| formula | symmetry | case | method | remark | result |
|---|---|---|---|---|---|
| ordered Hf0.5Zr0.5O2 | #7 | Ge_Hf defect, ordered phase of the alloy, minimum-energy defect configuration at each q | DD-r2SCAN | not checked against measurements | transition level (0/−2) above E_v 4.41 eV; shift per unit pressure of the (0/-2) defect level measured from the valence band edge, E_T − E_V 35 meV/GPa; pressure coefficient of the depth of the (0/-2) charge transition level below the conduction band edge -21 meV/GPa |
| m-hafnium dioxide | - | (H_i + N_i) complex, total magnetic moment 1 μB for q = +3 and 0 μB for q = +2, metastable configuration at q = +2 | DD-r2SCAN | the pair isn't bound at some charges | triple donor level (+3/+2) above E_v 2.31 eV; triple donor level (+3/+2) below E_c 4.27 eV |